Q: What does r²SCAN give for a (100)-oriented surface of Cu-Zr-In compound Cu2ZrIn [Fm-3m] (outermost layer 2 Cu, subsurface ZrIn and, on the other side, outermost layer ZrIn, subsurface 2 Cu)?
A: The mean surface excess energy per unit area is 1.74 J m-2 and the average isotropic surface stress (positive = tensile) is 2.6 N/m.

Q: What does r²SCAN give for a (001)-oriented surface of Co-Pd-Cu compound CoPd3Cu2 [P4/mmm] (outermost layer Cu, subsurface Pd and Cu and, on the other side, outermost layer Pd, subsurface Co)?
A: The mean surface excess energy per unit area is 1.62 J m-2 and the average isotropic surface stress (positive = tensile) is 1.8 N/m.

Task: estimate the r²SCAN result for a (10-11)-oriented surface of rhenium nitride (Re2N) [P6_3/mmc] (outermost layer Re, subsurface Re and, on the other side, outermost layer Re, subsurface N).
Answer: mean surface excess energy per unit area 2.94 J m-2 and average isotropic surface stress (positive = tensile) 4.4 N/m

Q: What does r²SCAN give for the (111) surface of Sc6Ru7Al16 [Fm-3m] (ending in 3 Al over Al and, on the other side, ending in 3 Sc over 3 Al)?
A: The mean surface excess energy per unit area is 1.88 J m-2 and the average isotropic surface stress (positive = tensile) is 1.2 N/m.

Q: What does r²SCAN give for a (110)-oriented surface of Li-Sn compound Li7Sn2 [Cmmm] (outermost layer Li, subsurface Li and Sn and, on the other side, outermost layer Li, subsurface Sn)?
A: The mean surface excess energy per unit area is 0.54 J m-2 and the average isotropic surface stress (positive = tensile) is 0.7 N/m.

Task: estimate the r²SCAN result for the (211) surface of Cs9Tl4O3 [I23] (ending in Tl over 2 Cs and, on the other side, ending in Cs over Cs and 2 Cs).
Answer: mean surface excess energy per unit area 0.19 J m-2 and average isotropic surface stress (positive = tensile) 0.2 N/m

Q: What does r²SCAN give for a (110)-oriented surface of La-Ru-Al compound La5Ru3Al2 [I2_13] (outermost layer Al, subsurface Ru and, on the other side, outermost layer LaAl, subsurface La)?
A: The mean surface excess energy per unit area is 1.07 J m-2 and the average isotropic surface stress (positive = tensile) is 0.5 N/m.

Task: estimate the r²SCAN result for the C15 ZrFe2(111) surface (outermost layer Zr, subsurface Fe and, on the other side, outermost layer 3 Fe, subsurface Zr).
Answer: mean surface excess energy per unit area 2.42 J m-2 and average isotropic surface stress (positive = tensile) 1.0 N/m